With r2SCAN+rVV10//rev-vdW-DF2, we obtain for CHCHCHCH adsorbed on Si-terminated t-MoSi$_2$(112) (remark: the same calculation in rev-vdW-DF2 missed its lab check) a formation energy (reference species: CH$_4$(g), H$_2$(g)) of 4.60 eV.

Calculations on Si-terminated fluorite NiSi2(111) with one surface Si vacancy per cell (slab cut with (Ni) as the second layer, 0.78 Å beneath the top one, surface area per cell 151 Å²) with r2SCAN + Boltzmann transport (remark: this method missed its lab check on pure metals) yield a non-specularity 1 − p of electron scattering (0 if specular) of 0.593, a surface-scattering contribution to the resistivity–thickness product per surface, thick-film limit of 17.98 μΩ cm nm, a cross section for diffuse scattering per defect of 14.7 Å² and an added resistivity × thickness versus the clean surface, scaled to one defect per nm² of 4.47 μΩ cm nm.

With transition-state theory with Eckart tunneling on PW6B95-D3(BJ)//ωB97X-D3(BJ), we obtain for the gas-phase reaction CH3C(O)OH + cyclo[OSiH2OSiH2OSiH2OSiH2] → CH3C(O)OSiH2OSiH2OSiH2OSiH2OH (second reactant: a molecular model of a siloxane ring of four Si; surface modeled: silica) (remark: not checked against measurements) a log10 k$_{HPL}$ at 100 °C (k in cm³/molecule/s) of -22.6, a log10 k$_{HPL}$ at 200 °C (k in cm³/molecule/s) of -21.1, a log10 k$_{HPL}$ at 300 °C (k in cm³/molecule/s) of -20.1 and a log10 k$_{HPL}$ at 400 °C (k in cm³/molecule/s) of -19.4.

Calculations on acetylacetone (enol) adsorbed on bare β-Si3N4(0001) (coverage 0.67 per nm², intact) with RPA@PBEsol//r2SCAN+rVV10 (remark: not checked against measurements; the surface is metastable, as it has a lower form; at best metastable, as a reacted form is lower in r2SCAN+rVV10) yield an adsorption energy, defined as E(adsorbate/surface) − E(surface) − E(free adsorbate) of -3.72 eV.

With HSE06, we obtain for wurtzite Al0.83Sc0.17N with In on 8.33% of the cation sites (stress-free, one quasi-random Al36Sc8In4N48 cell, single domain) (remark: not checked against measurements) an elastic modulus C11 of 335 GPa, an elastic modulus C12 of 143 GPa, an elastic modulus C13 of 122 GPa, an elastic modulus C33 of 283 GPa and an elastic modulus C44 of 102 GPa.

With PBE0-D3(BJ)/SMD//B3LYP-D4, we obtain for the aqueous cleavage of the Si-C bond of Si(OH)3-CH2SiH3 (a cluster model of SiC or SiCO) by OH⁻ with N(CH3)4⁺ (3 further explicit waters, etchant at 1 mol/L, its parts already together, associative path) (remark: this method missed its lab check; the change with temperature is unreliable) a base-10 logarithm of the per-bond Eyring rate in s⁻¹ at 80 °C and a pre-associated etchant concentration of 1 mol L⁻¹ of -3.4.

Calculations on the vacancy–W complex ($\mathrm{V_{In}}$–$\mathrm{W_{In}}$) in ZnGaInO$_4$ (space group P2/m) (cation-ordered supercell, global-minimum configuration found per charge state) with DD-r2SCAN (remark: the supercell may bias an open shell's anisotropy; not checked against measurements) yield a lowest principal value of the elastic dipole tensor for q = +1, E$_F$ = E$_{VBM}$ (positive = expansive) of -7.0 eV, a second-largest principal value of the elastic dipole tensor P$_{ij}$ at q = +1 with the Fermi level at the valence band edge (positive sign for expansion) of -3.8 eV and a highest principal component of the elastic dipole tensor, P$_{max}$ (charge state +1, Fermi level at the valence band maximum, positive for expansion of the host) of 10.9 eV.

With CCSD(T)//ωB97X-D3(BJ), we obtain for the gas-phase ion-pair formation e⁻ + SiMeBr2 → SiMeBr⁺ + Br⁻ + e⁻ (remark: not checked against measurements) a thermodynamic threshold energy at 0 K of 7.84 eV.

Calculations on an interstitial O$_2$ molecule in 1:3:6 amorphous In-Ga-Zn oxide (ratio In:Ga:Zn) (void-adjacent site where it sits as triplet O$_2$ in charge state 0, neither O bonded to a metal) with r2SCAN (remark: a learned potential made the glass; not checked against measurements, and a related check on crystals missed; one site in one model; includes a lasting rearrangement of the glass) yield a (2-/0) defect level below the bottom of the conduction band of 0.57 eV, a (-/0) defect level below the bottom of the conduction band of 0.67 eV and a (2-/-) defect level below the bottom of the conduction band of 0.48 eV.

Calculations on the Cr–Sb pair (neutral atoms, isolated) (unrestricted formalism, lowest electronic state obtained) with scalar-relativistic r2SCAN yield a ⟨S²⟩(R = 2.2 Å) of 5.02 and a ⟨S²⟩(R = 2.4 Å) of 5.34.

Calculations on an adlayer of NH2 on Al-terminated RuAl(100) (1.07 nm² cell) with rev-vdW-DF2 (remark: not checked against measurements) yield an E$_f$ per adsorbate at 0.9 nm⁻² (average, referenced to NH$_3$(g) and H$_2$(g)) of -1.09 eV, an E$_f$ per adsorbate at 3.7 nm⁻² (average, referenced to NH$_3$(g) and H$_2$(g)) of -1.03 eV, an E$_f$ per adsorbate at 5.6 nm⁻² (average, referenced to NH$_3$(g) and H$_2$(g)) of -0.97 eV, an E$_f$ per adsorbate at 7.4 nm⁻² (average, referenced to NH$_3$(g) and H$_2$(g)) of -0.92 eV, an E$_f$ per adsorbate at 12.1 nm⁻² (average, referenced to NH$_3$(g) and H$_2$(g)) of -0.55 eV and an E$_f$ per adsorbate at 14.9 nm⁻² (average, referenced to NH$_3$(g) and H$_2$(g)) of -0.15 eV.

Calculations on H$_3$PO$_4$-promoted Si–N hydrolysis of the silicon nitride model cluster Si(NHSiH$_3$)(NH$_2$)$_2$-NH$_2$ in water (extra explicit waters: 3, etchant: 1 M, mechanism: associative) with ωB97M-V/SMD//B3LYP-D4 (remark: this method missed its lab check; ωB97M-V's Si-N barriers are far below those from measured etch rates) yield a Gibbs energy of activation at 25 °C taken as the largest increase from the reactants or any preceding minimum of 27.0 kJ/mol and a log10(k$_{Eyring}$/s⁻¹) per bond at 25 °C with 1 mol/L etchant of 8.1.

Calculations on C in an interstitial position in LiNbO3-type TaLiO$_3$ with r2SCAN with HSE06 band edges (remark: a lower state may be missing) yield a zero-phonon energy for hole capture at a centre of charge +2 of 3.15 eV, a Franck–Condon shift for hole capture at charge +2 of 1.93 eV and a full width at half maximum of the emission band at room temperature for hole capture at charge +2 of 0.97 eV.

Calculations on the reaction O-Si(nPr)Cl2* + H2O → O-Si(nPr)Cl(OH)* + HCl (co-reactant's ligand exchange; following O-H* + Si(nPr)Cl3 → O-Si(nPr)Cl2* + HCl; the grafted Si is bonded to one O of the surface) on hydroxylated α-cristobalite SiO$_2$(101) with 4.9 single silanols per nm² (slab model with a 1.63 nm² lateral cell) with ωB97M-V//r2SCAN+rVV10 with a CCSD(T) cluster correction (remark: not checked against measurements) yield an adsorption energy before reaction, E(adsorbed) − E(separated) of -0.53 eV, a reaction energy from separated reactants to separated products of -0.31 eV, a reaction energy to the adsorbed product state, referenced to the separated reactants, before desorption of -0.67 eV and a desorption energy E$_{des}$ (gaseous product) of 0.36 eV.

With ωB97M-V//ωB97X-D3(BJ), we obtain for e + SiHClBr$_2$ → Cl + SiHBr$_2$+ + 2e (dissociative ionization, gas phase) (remark: not checked against measurements) a thermodynamic threshold energy at 0 K of 12.23 eV.

Calculations on the abstraction reaction Nb(CH$_3$)$_3$Cl$_2$ + H → Nb(CH$_3$)$_3$Cl + HCl in the gas phase with ωB97M-V//ωB97X-D3(BJ) (remark: this method missed its lab check on activation energies) yield an enthalpy barrier at 298 K with respect to the free reactants on the doublet potential energy surface of 30.6 kJ/mol.

With r2SCAN, we obtain for a Zn atom (bonded to 4 O at 1.92 to 2.06 Å) in non-crystalline In–Ga–Zn oxide with [In]:[Ga]:[Zn] = 4:2:3 (quenched, defect-free, sample ID 5) (remark: such values missed their lab check; a learned potential made the glass) a C_Q(⁶⁷Zn) of 20.8 MHz and a η$_Q$ of 0.75.

Calculations on (Ga, Nb) co-doped SrTiO$_3$ perovskite (1 Ga and 1 Nb on Ti sites per 8 f.u.) (most stable configuration found, fully relaxed, P1 symmetry, pseudocubic a ≤ b ≤ c) with LDA (remark: not checked against measurements; omits the quantum motion that keeps real SrTiO3 non-polar; includes local shifts around the defects) yield a mean Ti polar displacement along the a axis of 0.023 Å, a mean Ti polar displacement along the b axis of 0.021 Å and an average polar displacement of Ti along c of 0.003 Å.

Calculations on the removal of one surface atom as Cu(g) on S-adsorbed Cu(111) (θ = 6.1 S/nm², initially adsorbate-free surface) (periodic surface cell, 0.66 nm² in area) with RPBE//r2SCAN+rVV10 (remark: not checked against measurements; an upper bound) yield a lowest removal energy found among the sites, with any ligands supplied by the surface of 3.44 eV.

Calculations on a Zn atom (bonded to 4 O at 1.90 to 2.03 Å) (the higher in coupling of 2 such) in non-crystalline In–Ga–Zn oxide with [In]:[Ga]:[Zn] = 1:1:4 (quenched, defect-free, sample ID 3) with LAK on r2SCAN geometries (remark: such values missed their lab check; a learned potential made the glass) yield a C_Q(⁶⁷Zn) of 20.0 MHz.

Calculations on [SnF$_5$(H$_2$O)]⁻ + F⁻ = [SnF$_6$]²⁻ + H$_2$O (aqueous) with r2SCAN-D4/SMD//B3LYP-D4 with 12 explicit outer waters (remark: the same calculation in ωB97M-V/SMD missed its lab check; the method's mean absolute error on like measurements is 1.9 log units) yield a decadic logarithm of the complexation constant at 25 °C of -0.9.

With r2SCAN, we obtain for Mo_Al-V_Al pair in Mo$_3$Al$_8$ (space group C2/m) (unit cell angle β = 101°) (remark: this method missed its lab check on diffusion in compounds; a lower path may exist; uses lower magnetic states in which it wasn't relaxed; the path runs obliquely to this direction) a migration energy along the c axis of 2.60 eV, a Q∥c (formation plus migration), stoichiometric crystal at 300 °C of 5.28 eV and a migration energy along c, referenced to the lowest-energy metastable state on the migration path of 2.09 eV.

With r2SCAN ΔSCF on r2SCAN+rVV10 geometries, we obtain for a C atom (in C10H10ClHf; bonded to H, 2 C and Hf, and to Ru of the surface; one of 2 alike) of reacted HfCp2Cl2 (split into C10H10ClHf (on Ru) and Cl (on Ru)) on bare Ru(0001) (coverage 0.99 per nm²) (remark: not checked against measurements; other products may be lower) a core-level C 1s binding-energy shift (relative to C bonded to H, 2 C and Hf in gaseous HfCp2Cl2, after adding the adsorbate-free surface's work function) of -0.88 eV, an initial-state part of the C 1s shift (relative to C bonded to H, 2 C and Hf in gaseous HfCp2Cl2, after adding the adsorbate-free surface's work function) of 1.54 eV and a final-state (screening) part of the C 1s shift (relative to C bonded to H, 2 C and Hf in gaseous HfCp2Cl2, after adding the adsorbate-free surface's work function) of -2.42 eV.

With scalar-relativistic Hartree-Fock, we obtain for the Si–Re pair (neutral atoms, isolated) (lowest-energy state found, zero impact parameter, as a function of c.m. collision energy) (remark: not checked against measurements; lacks spin-orbit coupling, which matters here) an internuclear separation at closest approach for E = 1 eV of 1.915 Å, an internuclear separation at closest approach for E = 3 eV of 1.803 Å, an internuclear separation at closest approach for E = 10 eV of 1.578 Å, an internuclear separation at closest approach for E = 30 eV of 1.330 Å, an internuclear separation at closest approach for E = 100 eV of 1.046 Å and an internuclear separation at closest approach for E = 300 eV of 0.802 Å.

With PBEsol, we obtain for Sc6Pb5 (space group Ibam) (r2SCAN structure, axes c < a < b) a Fermi velocity averaged over the Fermi surface of 1.98 ×10⁵ m/s.

With TASK, we obtain for an O vacancy with 2 N in place of 2 O beside it near the interface of amorphous Al2O3 on amorphous InGaZnO4 (1.2 Å into the amorphous Al2O3 from interface 1) (remark: one site in one model; a metastable level in HSE06; the defect moves or rebonds away from this site; includes a wider rearrangement of the stack; an unsure charge correction; the same calculation in HSE06 missed its lab check) a Fermi level above the amorphous InGaZnO$_4$ VBM at which charge states +3 and +2 have equal formation energy of 1.20 eV.

Calculations on gaseous Ge(OMe)3⁺ (singlet, cation of: trimethoxogermanium) with ωB97X-D3(BJ) yield a r(Ge-O) (center to ligand) of 1.691 Å and an O-Ge-O bond angle of 120 degrees.

With LAK ΔSCF on r2SCAN geometries, we obtain for an In atom (with a share of the trapped electrons; neighbours O at 2.15, 2.15, 2.28, 2.40 and 2.59 Å; nearest metal In at 2.90 Å; 2.73 Å from the defect) at interstitial H (charge -1; as a hydroxyl; nearest metals In at 2.6 Å, In at 2.6 Å, In at 2.7 Å, Ga at 2.8 Å and In at 2.8 Å) in amorphous In-Ga-Zn oxide (In:Ga:Zn = 2:2:1) (remark: not checked against measurements; a learned potential made the glass; it may ionize in a larger cell; metals trap two of the electrons, and in HSE06 such forms are almost never as stable as charge +1; without the cell's charged background, about 0.2 eV higher per unit of positive charge) an In 3d XPS binding energy shift vs. the mean over In atoms in the defect-free film of -0.94 eV.

Calculations on CH$_4$* → CH$_3$* + H* on Mo(110) with RPBE//rev-vdW-DF2 yield an E$_{TS}$ − E$_{IS}$, with the adsorbed reactant as initial state of 1.06 eV and a TS energy vs. gas-phase reactant of 1.14 eV.

With HSE06, we obtain for extra O atom at an interstitial site near the amorphous HfO$_2$/amorphous InGaZnO$_4$ interface (1.8 Å into the amorphous HfO2 from interface 1, bonded to 3 Hf at charge +2, bonded to 1 Ga + 2 Hf + 1 In at charge -2) (remark: one site in one model; a metastable level; the defect moves or rebonds away from this site; its depth differs with its charge; this method missed its lab check; includes rebonding) a mass-weighted atomic displacement on charge capture or emission, ΔQ (-1/-2) of 32.1 amu^½ Å.

With r2SCAN+rVV10//rev-vdW-DF2, we obtain for the reaction TiNI* + H* → TiN* + HI* on N/Ti-terminated TiN(100) (remark: the same calculation in rev-vdW-DF2 missed its lab check; no saddle, and the path may rise further; the top lies below the separated reactants or products) an energy barrier of the proposed pathway from the isolated adsorbed reactants of 2.42 eV.

Calculations on the gas-phase ligand exchange TiI4 + TiCl4 → TiClI3 + TiCl3I with ωB97X-D3(BJ) yield a relative entropy ΔS of the singlet TS in step 1 of 2 at 298 K and 1 bar (separated reactants as zero) of -161.5 J/(mol K) and a change in zero-point energy from the free reactants to the transition state of step 1 of 2 on the singlet surface of 1.1 kJ/mol.